Calculated properties

Au1 Cs1 Se1 Te2 (C2/c) was studied in LDA, where its mean electron effective mass equals 0.75 m_e. Within HSEsol, SrGeF6 (R-3m) is found to have a mean electron effective mass of 0.54 m_e. Within PBEsol, As1 O6 P1 Sc2 (R3m) (remark: doubtful) is found to have a mean electron effective mass of 2.36 m_e. Within HSEsol, a two-dimensional structure of sodium hexachlorozirconate (R-3) (1L) (remark: doubtful) is found to have a mean electron effective mass of 2.38 m_e. Ge1 Se1 Sn1 Te1 (Pm) was studied in r²SCAN+rVV10 (remark: doubtful), where its mean electron effective mass equals 0.22 m_e. Within r²SCAN+D3(BJ), a two-dimensional structure of As1 P5 (Cm) (1L) is found to have a mean electron effective mass of 0.20 m_e. Within vdW-DF3-opt1, Ag1 Au1 Li1 O4 P1 (I-4) (remark: doubtful: the gap is so narrow that the bands may be inverted) is found to have a mean electron effective mass of 0.49 m_e. Within r²SCAN+D3(BJ), Bi1 Ga1 O3 (Pnma) is found to have a mean electron effective mass of 0.77 m_e. Within HSE06+D3(BJ), a two-dimensional structure of Al1 P1 Se3 (R3) (2 monolayers) (remark: doubtful) is found to have a mean electron effective mass of 0.22 m_e. ZnAs2F12 (P-1) was studied in r²SCAN+D3(BJ), where its mean electron effective mass equals 0.75 m_e. Within PBEsol, Lu2SiGeO7 (Cm) is found to have a mean electron effective mass of 0.43 m_e. LaH2Cl (R-3m) was studied in r²SCAN+D3(BJ), where its mean electron effective mass equals 2.57 m_e.